DFT results

1. WSi₂ (tungsten silicide) [No. 139], one excess Ga atom, Si-site kick-out, with the displaced Si kept in the cell: DFT-r2SCAN Ga magnetic moment 0 μ_B, Ω_rel 21.1 Å³, shortest gallium-silicon distance 2.48 angstrom, shortest gallium-tungsten distance 2.60 angstrom